DFT results

Task: estimate the r²SCAN result for an O atom (bonded to 2 In and 1 Ga; 3.93 Å from the defect) at an O vacancy (charge +2; the missing O was bonded to 2 Ga and 1 Zn; nearest metals Zn at 2.3 Å, Ga at 2.5 Å, Ga at 2.7 Å, In at 3.3 Å and Ga at 3.8 Å) in InGaZnO₄ (amorphous, low density, 5.24 g/cm³) (remark: such values missed their lab check; a learned potential made the glass; includes a lasting rearrangement of the glass).
Answer: quadrupole coupling C_Q of ¹⁷O 5.54 MHz and field-gradient asymmetry η 0.41

Task: estimate the transition-state theory on HSE06-D3(BJ)//r2SCAN+rVV10 result for the reaction SiH4 → SiH3* + H* (opening one of the surface's Si-O bonds) on dried amorphous SiO2, with strained, exposed Si and 1.4 free OH per nm² (1.45 nm² cell, gas at 10 Pa) (remark: r2SCAN+rVV10 missed its lab check on sticking probabilities; one patch of a glass that a learned potential made; the product can fall back, so it assumes a further step that takes 1 s; the slab has a lower form).
Answer: log10 of the net rate per site in s⁻¹, ignoring competing reactions (150 °C) 0.5, log10 of the net rate per site in s⁻¹, ignoring competing reactions (250 °C) 0.7, log10 of the net rate per site in s⁻¹, ignoring competing reactions (350 °C) -0.2 and log10 of the net rate per site in s⁻¹, ignoring competing reactions (450 °C) -1.8